OH-terminated amorphous HfO₂ (6.7 OH nm⁻²), (cyclopentadienyl)indium adsorbed on a full inhibitor layer of (dimethylamino)trimethylsilane (bound by SiMe3(NMe2) + H* → SiC3H9* + C2H7N; 2.5 per nm²), less one molecule per cell,, supercell area of 1.19 nm² by optB88-vdW//r2SCAN+rVV10 (remark: not checked against measurements; one patch of a glass that a learned potential made) → molecular adsorption energy (negative if bound) -0.87 eV